Computed values

Task: estimate the r2SCAN-D4//ωB97X-D3(BJ) result for gaseous CuCl(NMe3) (name: chloro(trimethylamine)copper) (remark: not checked against measurements; the ion is at best metastable; a dipole-bound anion wouldn't show in this basis).
Answer: electron affinity (adiabatic, anion in loosely held pieces) -0.32 eV

Task: estimate the CCSD(T)//ωB97X-D3(BJ) result for gaseous BCl(PH3) (name: chloro(phosphine)boron) (remark: not checked against measurements; a ground state's spin is unsure; the neutral has a lower form; this method's vertical and adiabatic electronic energies are in an impossible order, so at least one is poor).
Answer: EA (adiabatic, to the rearranged anion) 2.97 eV

Q: What does ωB97M-V//ωB97X-D3(BJ) give for gaseous SbMe2(NHtBu) (name: (tert-butylamido)dimethylantimony) (remark: not checked against measurements; the ion is at best metastable)?
A: The adiabatic electron affinity EA_ad is -0.69 eV and the first VDE of the corresponding monoanion is 0.87 eV.

Task: estimate the ωB97M-V//ωB97X-D3(BJ) result for gaseous Sc(NH2)(OEt) (name: amido(ethoxo)scandium) (remark: not checked against measurements).
Answer: adiabatic electron affinity EA_ad 0.66 eV

Q: What does CCSD(T)//ωB97X-D3(BJ) give for gaseous NbO (name: niobium monoxide)?
A: The adiabatic electron affinity EA_ad is 1.26 eV.

Q: What does ωB97M-V//ωB97X-D3(BJ) give for gaseous SbH(NiPr2) (name: (diisopropylamido)hydridoantimony) (remark: not checked against measurements)?
A: The adiabatic electron affinity EA_ad is 1.13 eV.

Task: estimate the ωB97M-V//ωB97X-D3(BJ) result for gaseous MnCp(PF3) (name: (cyclopentadienyl)(trifluorophosphine)manganese) (remark: not checked against measurements; spin-contaminated).
Answer: adiabatic electron affinity EA_ad 0.92 eV

Task: estimate the ωB97M-V//ωB97X-D3(BJ) result for gaseous SiCl2(hfac) (name: dichloro(hexafluoroacetylacetonato)silicon) (remark: not checked against measurements).
Answer: adiabatic electron affinity EA_ad 2.23 eV

Task: estimate the B2GP-PLYP-D3(BJ)//ωB97X-D3(BJ) result for gaseous BH(tBu)2 (name: bis(tert-butyl)borane) (remark: not checked against measurements; more diffuse functions might bind the anion more; the ion is at best metastable).
Answer: adiabatic electron affinity EA_ad -0.32 eV and first VDE of the corresponding monoanion 0.06 eV